First-principles data

According to r²SCAN+U, the (021) surface of NaCrP2O7 (C2) (remark: may be polar) has a surface formation energy of 1.10 J/m².
At the r²SCAN+rVV10 level, BaCaSn(112) surface (Pnma) shows a surface formation energy of 0.75 J/m².
According to r2SCAN, Cu2B2Se3S(101) surface (C2) has a surface formation energy of 0.38 J/m².
At the r2SCAN level, the (001) surface of Mg2CoAl8 (P4/mmm) (no spin) shows a surface formation energy of 0.96 J/m².
According to r2SCAN, CaIn2(20-23) surface (P63/mmc) has a surface formation energy of 0.84 J/m².
According to r²SCAN+rVV10, the (0001) surface of In6MoO12 (R-3) has a surface formation energy of 0.91 J/m².
At the r²SCAN+rVV10 level, the (010) surface of Ga3AsTe2Se (Cm) shows a surface formation energy of 0.55 J/m².
At the PBEsol level, the (103) surface of Ni3RhGa4 (P4/mmm) (no spin) shows a surface formation energy of 1.45 J/m².
According to r2SCAN, Ba2Mg3Si4(001) surface (C2/m) has a surface formation energy of 0.62 J/m².
At the r2SCAN level, Zr3AlN(001) surface (Cmcm) shows a surface formation energy of 1.98 J/m².
According to r2SCAN, Nb3B4(110) surface (Immm) has a surface formation energy of 2.92 J/m².
According to r2SCAN, Ac3Pt8Au(0001) surface (R3m) has a surface formation energy of 1.07 J/m².